First-principles data

| Compound | Case | Theory | Remark | Singlet TS enthalpy relative to isolated reactants (T = 298 K) [kJ/mol] |
|---|---|---|---|---|
| gas-phase oxidative addition Pt(acac)2 + H2O → PtH(acac)2(OH) | acac: acetylacetonate | r2SCAN-D4//ωB97X-D3(BJ) | the same calculation in ωB97M-V missed its lab check on activation energies | 169.8 |